| Formula | Space group | Case | Theory | Remark | ¹⁸³W Fermi contact coupling a_iso [MHz] |
|---|---|---|---|---|---|
| monoclinic InGaZnO₄ | P2/m, monoclinic | W_In-V_Ga complex, Ga and Zn ordered in rows, charge -1, spin 1/2, on the In site with 6 O at a mean 2.19 Å, about C1 symmetry, nucleus: W with 6 O at 1.80 to 2.10 Å, part of the defect and with the most spin | HSE06 | transition-metal guests' couplings missed their lab check; sensitive to the k-mesh; much of the isotropic part may be the PAW potential's error; the PAW potential made test molecules' isotropic parts too large; the orbital term is left out, and may be large; the isotropic part lacks core polarization; in a test radical the isotropic part was over 25% off the all-electron value | -114 |